Computed values

r²SCAN on r²SCAN+rVV10 geometries gives a surface Ir atom (bonded to 9 Ir, and to Br and Ti of the adsorbate; 0.1 Å above the adsorbate-free surface's top heavy atom; one of 3 alike) beside intact adsorbed TiBr4 on pristine Ir(111) (coverage 0.98 per nm²) a net Bader charge of the iridium atom in the ground state of 0.01 e, a q_Bader(Ir) with the core hole (hole charge included) of -0.14 e and an initial-state Ir 4f7/2 CLS range over like atoms (max − min) of 0.07 eV.